Computed values

When breakdown of Mo(CO)6 already adsorbed on molybdenum (321) into Mo(CO)5* and CO* is calculated with rev-vdW-DF2 (remark: this method missed its lab check; no saddle, as the path falls straight to the products), the activation energy along the proposed path, from the adsorbed reactant is 0.34 eV and the E_max(proposed path) − E(gas-phase reactant) is -5.01 eV.